First-principles data

| compound | space group | system | method | remark | result |
|---|---|---|---|---|---|
| tetragonal palladium gold antimonide (PdAuSb4) | P4/mmm, tetragonal | - | PBEsol+DMFT | - | max. long-lived d moment (PM state) 0.000 μB; largest instantaneous d-shell magnetic moment 0.728 μB; quasiparticle mass enhancement 1/Z 1.005 |
| cubic cobalt nitride (Co8N) | Fm-3m, cubic | - | PBEsol+DMFT | - | max. long-lived d moment (PM state) 1.299 μB; largest instantaneous d-shell magnetic moment 1.783 μB |
| cubic intermetallic MgZrRhIn | F-43m, cubic | (110) surface, 4.6 Å thick film | PBEsol+DMFT | - | max. long-lived d moment (PM state) 0.057 μB; largest instantaneous d-shell magnetic moment 1.201 μB; quasiparticle mass enhancement 1/Z 1.026 |
| FeRhCo2N | P2/m | C substituting for N, 1 in 6 | PBEsol+DMFT | - | max. long-lived d moment (PM state) 2.398 μB; largest instantaneous d-shell magnetic moment 2.695 μB |
| trigonal strontium ruthenium oxide (SrRu2O6) | P-31m, trigonal | silicon-on-oxygen substitution, x_Si = 16.7% | PBEsol+DMFT | - | max. long-lived d moment (PM state) 0.371 μB; largest instantaneous d-shell magnetic moment 1.611 μB |
| triclinic calcium titanium nitride (Ca4TiN4) | P-1, triclinic | - | PBEsol+DMFT | - | max. long-lived d moment (PM state) 0.000 μB; largest instantaneous d-shell magnetic moment 1.398 μB |
| tetragonal zirconium niobium antimonide (ZrNbSb) | I4/mmm, tetragonal | - | PBEsol+DMFT | - | max. long-lived d moment (PM state) 0.083 μB; largest instantaneous d-shell magnetic moment 1.698 μB; quasiparticle mass enhancement 1/Z 1.052 |
| orthorhombic strontium copper oxide (Sr2CuO3) | Immm, orthorhombic | - | PBEsol+DMFT | - | max. long-lived d moment (PM state) 0.137 μB; largest instantaneous d-shell magnetic moment 0.760 μB |
| hexagonal intermetallic HfPtZn | P-62m, hexagonal | vanadium-on-hafnium substitution, x_V = 11.1% | PBEsol+DMFT | - | max. long-lived d moment (PM state) 2.409 μB; largest instantaneous d-shell magnetic moment 2.877 μB |
| tetragonal chromium nickel gallium sulfide (Cr4NiGaS8) | I-4m2, tetragonal | - | PBEsol+DMFT | - | max. long-lived d moment (PM state) 2.974 μB; largest instantaneous d-shell magnetic moment 3.226 μB |
| monoclinic titanium vanadium tungsten nitride (TiVW4N6) | Pm, monoclinic | neutral tungsten vacancy defect (site 2 of 4), 24 atoms/cell | PBEsol+DMFT | - | max. long-lived d moment (PM state) 0.131 μB; largest instantaneous d-shell magnetic moment 1.707 μB |
| monoclinic intermetallic MnAu2Ag6 | C2/m, monoclinic | - | PBEsol+DMFT | - | max. long-lived d moment (PM state) 3.841 μB; largest instantaneous d-shell magnetic moment 3.917 μB |
| trigonal ruthenium iodide (RuI3) | P-31m, trigonal | cobalt-on-ruthenium substitution, sublattice concentration 1/6 | PBEsol+DMFT | - | max. long-lived d moment (PM state) 0.659 μB; largest instantaneous d-shell magnetic moment 1.503 μB |
| rhombohedral copper chromium tantalum sulfide (Cu2Cr3TaS8) | R-3m, rhombohedral | - | PBEsol+DMFT | not the ground state | max. long-lived d moment (PM state) 3.089 μB; largest instantaneous d-shell magnetic moment 3.322 μB |
| rhombohedral magnesium manganese indium selenide (MgMnIn4Se8) | R3m, rhombohedral | sulfur-on-selenium substitution (next to 3 In and 1 Mg), sublattice concentration 1/16 | PBEsol+DMFT | not the ground state | max. long-lived d moment (PM state) 4.514 μB; largest instantaneous d-shell magnetic moment 4.555 μB |
| tetragonal Cu4CrFeSn2S8 | I-4m2, tetragonal | - | PBEsol+DMFT | - | max. long-lived d moment (PM state) 4.239 μB; largest instantaneous d-shell magnetic moment 4.336 μB |
| monoclinic sodium nickel oxide (NaNiO2) | P21/c, monoclinic | (010) surface, 6.0 Å thick film | PBEsol+DMFT | - | max. long-lived d moment (PM state) 1.810 μB; largest instantaneous d-shell magnetic moment 1.875 μB |
| α-AgGaO2 | - | chromium-on-gallium substitution, x_Cr = 14.3% | PBEsol+DMFT | - | max. long-lived d moment (PM state) 2.942 μB; largest instantaneous d-shell magnetic moment 3.078 μB |
| orthorhombic Cd2SnO4 | - | copper-on-tin substitution, sublattice concentration 1/4 | PBEsol+DMFT | - | max. long-lived d moment (PM state) 0.326 μB; largest instantaneous d-shell magnetic moment 0.959 μB |
| Nb4AlC3 MAX phase | - | - | PBEsol+DMFT | - | max. long-lived d moment (PM state) 0.063 μB; largest instantaneous d-shell magnetic moment 1.694 μB |
| hexagonal Nb2WCN2 | P-6m2, hexagonal | phosphorus-on-nitrogen substitution, sublattice concentration 1/8 | PBEsol+DMFT | - | max. long-lived d moment (PM state) 0.100 μB; largest instantaneous d-shell magnetic moment 1.641 μB |
| cubic cobalt platinum silicide (CoPtSi) | F-43m, cubic | (110) surface, 7.7 Å thick film | PBEsol+DMFT | - | max. long-lived d moment (PM state) 0.977 μB; largest instantaneous d-shell magnetic moment 1.554 μB; quasiparticle mass enhancement 1/Z 3.199 |
| Ti3Bi | Pm-3n | neutral Bi vacancy, 32-atom cell | PBEsol+DMFT | - | max. long-lived d moment (PM state) 0.426 μB; largest instantaneous d-shell magnetic moment 1.728 μB |
| trirutile ZnTa2O6 | - | ruthenium-on-zinc substitution, sublattice concentration 1/4 | PBEsol+DMFT | - | max. long-lived d moment (PM state) 0.047 μB; largest instantaneous d-shell magnetic moment 0.991 μB |